DFT results

crystal; symmetry; system; lab value; functional; result
Sr5V3O13; P-3; no spin; -; r2SCAN+U; density ρ 4.15 g/cc
Ti2MoTe2S4; R-3m; -; -; r2SCAN+rVV10; "density ρ 4.95 g/cc; formation energy ΔEcp relative to the most competing phases 39 meV per atom; cohesive energy (E_coh) 4.79 eV atom⁻¹; Fermi-level density of states 0.14 per eV per atom"
CaMg7Si8As16; P1; -; -; r2SCAN meta-GGA; "density ρ 3.56 g/cc; cohesive energy (E_coh) 3.48 eV atom⁻¹"
CaTaAsO6; Pna21; -; -; r2SCAN meta-GGA; "density ρ 6.34 g/cc; formation energy ΔEcp relative to the most competing phases 59 meV per atom; cohesive energy (E_coh) 5.88 eV atom⁻¹"
Ba5Sb2O2; Pbam; -; -; r2SCAN meta-GGA; "density ρ 5.31 g/cc; cohesive energy (E_coh) 4.33 eV atom⁻¹"
CuGaTeS; I212121; -; -; r2SCAN+rVV10; "density ρ 5.42 g/cc; formation energy ΔEcp relative to the most competing phases 65 meV per atom; cohesive energy (E_coh) 3.62 eV atom⁻¹"
Y10HfN12; I4/mmm; -; -; r2SCAN meta-GGA; "density ρ 6.10 g/cc; formation energy ΔEcp relative to the most competing phases 41 meV per atom; cohesive energy (E_coh) 6.42 eV atom⁻¹; Fermi-level density of states 0.10 per eV per atom"
K4Na14Ba9O18; C2/m; -; -; r2SCAN+rVV10; "density ρ 4.19 g/cc; formation energy ΔEcp relative to the most competing phases 24 meV per atom; cohesive energy (E_coh) 3.94 eV atom⁻¹"
A15 Ta3Si; -; -; Ta3Si (PTi3 type, P42/n): density 14.11 g/cm³; r2SCAN meta-GGA; "density ρ 14.31 g/cc; cohesive energy (E_coh) 7.44 eV atom⁻¹; Fermi-level density of states 1.152 per eV per atom"
ReSeS; P-1; -; -; r2SCAN+rVV10; "density ρ 8.34 g/cc; formation energy ΔEcp relative to the most competing phases -2 meV per atom; cohesive energy (E_coh) 5.16 eV atom⁻¹"
HfTi2O6; Fddd; -; -; r2SCAN+rVV10; "density ρ 5.61 g/cc; formation energy ΔEcp relative to the most competing phases 51 meV per atom; cohesive energy (E_coh) 7.23 eV atom⁻¹"
MgZr3N4; I4/mmm; -; -; r2SCAN meta-GGA; "density ρ 6.29 g/cc; formation energy ΔEcp relative to the most competing phases -14 meV per atom; cohesive energy (E_coh) 6.55 eV atom⁻¹; Fermi-level density of states 0.19 per eV per atom"